amino-functionalized (001) facet of monoclinic-phase HfO2, carrying 3.8 NH2 bridges and 3.8 OH bridges per nm², surface Hf atom (bonded to 6 O, and to O of the adsorbate; 1.6 Å below the adsorbate-free surface's top heavy atom) beside reacted CoCp(CO)2 (turned into C7H7CoNO2 (with NH2 from the slab, on Hf)), surface coverage 0.95 nm⁻² by r²SCAN ΔSCF on r²SCAN+rVV10 geometries (remark: its lab check passed, but had no case like this; the surface is metastable, as it has a lower form; its calibration, in a metal, may not carry over; other products may be lower; less sure, as electrons probably drifted into a level that the hole pulls down; less sure for a transition metal in a compound) → Hf 4f7/2 BE (vs. E_vac of the adsorbate-free surface, one-point calibration to experiment) 20.82 eV